First-principles data

| Compound | Symmetry | System | Functional | Ionization energy [eV] |
|---|---|---|---|---|
| Y₂CoAgSb₂ (112̄0) | #160 | film thickness 9.1 Å | PBEsol | 3.61 |